First-principles data

When Ba5OS4 (space group I4, tetragonal) is calculated with r²SCAN+rVV10, the net magnetization is 0.00 μB per atom.
When LiCa8Mn15Sb16 (space group Cm) is calculated with r²SCAN+rVV10, the net magnetization is 0.12 μB per atom.
We ran r²SCAN+rVV10 on Ca2CuGe2 (space group C2/m, monoclinic) and found that its net magnetization is 0.00 μB per atom.
We ran r2SCAN on ZrMoN2 (space group Pnma, orthorhombic) and found that its net magnetization is 0.00 μB per atom.
When Mn3FeGe2 (space group Amm2, orthorhombic) is calculated with r2SCAN, the net magnetization is 0.00 μB per atom.
When Hf2ZrC3 (space group P-3m1) is calculated with r2SCAN, the net magnetization is 0.00 μB per atom.
We ran r2SCAN on Pd4Au (space group I4/m) and found that its net magnetization is 0.26 μB per atom.
We ran r2SCAN on Ti2MnCo5B2 (space group P4/mbm, tetragonal) and found that its net magnetization is 0.54 μB per atom.
We ran r2SCAN on K5BaNbAs4 (space group Cc, monoclinic) and found that its net magnetization is 0.00 μB per atom.
We ran r²SCAN+rVV10 on Rb2Sn2(NH3) (space group P21/c, monoclinic) and found that its net magnetization is 0.00 μB per atom.
We ran r²SCAN+rVV10 on Tl2Mg(CO3)2 (space group R-3m, rhombohedral) and found that its net magnetization is 0.00 μB per atom.
When KBaIr (space group P-3m1, trigonal) is calculated with r2SCAN, the net magnetization is 0.00 μB per atom.
We ran r²SCAN+rVV10 on Ag2HgSnTeSe3 (space group P1) and found that its net magnetization is 0.00 μB per atom.
When Hf2GaN (space group P63/mmc, hexagonal) is calculated with r2SCAN, the net magnetization is 0.00 μB per atom.
We ran r2SCAN on IrSbTe (space group P213, cubic) and found that its net magnetization is 0.00 μB per atom.
We ran r2SCAN on Mg32Nb15VO72 (space group P3, trigonal) and found that its net magnetization is 0.00 μB per atom.
We ran r2SCAN on MoSi2-type Hf2Cu and found that its net magnetization is 0.00 μB per atom.
We ran r2SCAN on Sc4TcGa (space group F-43m) and found that its net magnetization is 0.00 μB per atom.
When FeIrO4 (space group I41md, tetragonal) is calculated with r2SCAN, the net magnetization is 0.00 μB per atom.
When Sr3MgTe4 (space group P4/mmm, tetragonal) is calculated with r²SCAN+rVV10, the net magnetization is 0.00 μB per atom.
When Sc6TeSe3 (space group P21/m) is calculated with r²SCAN+rVV10, the net magnetization is 0.00 μB per atom.
We ran r²SCAN+rVV10 on Mg2AuInTe4 (space group I-42m, tetragonal) and found that its net magnetization is 0.00 μB per atom.
We ran r²SCAN+rVV10 on CsYbS2 (space group P63/mmc, hexagonal) and found that its net magnetization is 0.00 μB per atom.
When PdSi29N40 (space group P1, triclinic) is calculated with r2SCAN (remark: the magnetic order is undecided), the net magnetization is 0.03 μB per atom.
We ran r²SCAN+rVV10 on Mg3In (space group R-3m, rhombohedral) and found that its net magnetization is 0.00 μB per atom.
When ErNiO3 (space group P21/c) is calculated with r²SCAN+U (remark: 4f moments left out), the net magnetization is 0.20 μB per atom.
We ran r2SCAN on SrCaSn2 (space group Pmma, orthorhombic) and found that its net magnetization is 0.00 μB per atom.
We ran r²SCAN+rVV10 on Y6FeSb2 (space group P-62m) and found that its net magnetization is 0.06 μB per atom.
We ran r2SCAN on CeRhIn5 (space group P4/mmm, tetragonal) and found that its net magnetization is 0.00 μB per atom.
When CrTiNbO6 (space group P42nm, tetragonal) is calculated with r²SCAN+U+rVV10, the net magnetization is 0.00 μB per atom.
When Mg2CrN3 (space group Cmc21) is calculated with r²SCAN+rVV10, the net magnetization is 0.17 μB per atom.
We ran r²SCAN0 on Y8Al7RhO24 (space group P-1, triclinic) and found that its net magnetization is 0.00 μB per atom.